Calculated properties

SevenNet-0 (machine-learned potential) predicts that monoclinic Cs6H2ClF3 in Cm (remark: without LO-TO splitting) has a highest zone-center phonon frequency of 590 cm-1. SevenNet-l3i5+D3(BJ) (machine-learned potential) gives Al2PbZrO6 in R3 (remark: without LO-TO splitting) a highest zone-center phonon frequency of 714 cm-1. GGA-PBEsol gives orthorhombic Hf3PAs in Cmcm (remark: without LO-TO splitting) a highest zone-center phonon frequency of 350 cm-1. PET-OMat-S (machine-learned potential) gives rhombohedral CaCo3SiGe3O12 in R-3 (remark: without LO-TO splitting) a highest zone-center phonon frequency of 701 cm-1.